Task: estimate the r2SCAN result for Cr on Ti's site in tetragonal SrTiO3 (space group I4/mcm) (net spin 2 μB at charge 0 and 3 μB at charge -1) (remark: the carrier changes its orbital on the way; depends on the cell's size; may include a distortion of the host itself; from an extrapolated curve; such barriers missed their lab check, and real ones can be far lower).
Answer: classical h⁺ capture barrier (CCD curve crossing, q_initial = -1) 0.00 eV

Task: estimate the HSE06 result for Y on Zr's site next to a vacancy of O in HfZrO4 (space group Pc) (on the O site with 1 Hf + 2 Zr neighbours at a mean 2.11 Å, net spin 0 μB at charge +1 and 1 μB at charge 0) (remark: from an extrapolated curve; such barriers missed their lab check, and real ones can be far lower).
Answer: ΔEb for electron capture, q = +1 (classical, from potential energy curves along the configuration coordinate) 0.07 eV

Task: estimate the r2SCAN result for a vacancy on the oxygen sublattice (V_O) in rhombohedral perovskite AlLaO₃ (net spin moment: 1 μB for charge +1, 0 μB for charge 0) (remark: such barriers missed their lab check, and real ones can be far lower).
Answer: ΔEb for electron capture, q = +1 (classical, from potential energy curves along the configuration coordinate) 0.03 eV, Marcus barrier height for electron trapping at the defect with charge +1 0.02 eV, classical h⁺ capture barrier (CCD curve crossing, q_initial = 0) 1.18 eV and Marcus hole-capture barrier, q = 0 1.29 eV

Q: What does HSE06 give for boron at the beryllium position (B_Be) in wurtzite BeO (net spin moment: 1 μB for charge 0, 0 μB for charge -1) (remark: one charge is never the lowest (negative U); such barriers missed their lab check, and real ones can be far lower)?
A: The ΔEb for electron capture, q = 0 (classical, from potential energy curves along the configuration coordinate) is 0.02 eV, the Marcus barrier height for electron trapping at the defect with charge 0 is 0.01 eV and the Marcus hole-capture barrier, q = -1 is 1.78 eV.

Task: estimate the r2SCAN result for the phosphorus-carbon pair (P_Si–C_O) in alpha-quartz SiO₂ (space group P3₂21) (net spin moment: 1 μB for charge 0, 0 μB for charge -1) (remark: such barriers missed their lab check, and real ones can be far lower).
Answer: ΔEb for electron capture, q = 0 (classical, from potential energy curves along the configuration coordinate) 0.31 eV, Marcus barrier height for electron trapping at the defect with charge 0 0.29 eV and Marcus hole-capture barrier, q = -1 1.83 eV

Q: What does r2SCAN give for a silicon self-interstitial (Siᵢ) in c-Si (net spin moment: 0 μB for charge +2, 1 μB for charge +1) (remark: one charge is never the lowest (negative U); from an extrapolated curve; such barriers missed their lab check, and real ones can be far lower)?
A: The ΔEb for electron capture, q = +2 (classical, from potential energy curves along the configuration coordinate) is 0.03 eV, the Marcus barrier height for electron trapping at the defect with charge +2 is 0.00 eV and the Marcus hole-capture barrier, q = +1 is 0.01 eV.

Q: What does HISS give for gold at the zirconium position (Au_Zr) in m-ZrO₂ (net spin moment: 1 μB for charge 0, 0 μB for charge -1) (remark: one charge is never the lowest (negative U); the host also self-traps holes; from an extrapolated curve; such barriers missed their lab check, and real ones can be far lower)?
A: The classical h⁺ capture barrier (CCD curve crossing, q_initial = -1) is 0.01 eV.

Q: What does r2SCAN give for nitrogen at the oxygen position (N_O) in argutite (GeO₂) (net spin moment: 1 μB for charge 0, 0 μB for charge -1) (remark: from an extrapolated curve; such barriers missed their lab check, and real ones can be far lower)?
A: The classical h⁺ capture barrier (CCD curve crossing, q_initial = -1) is 0.03 eV.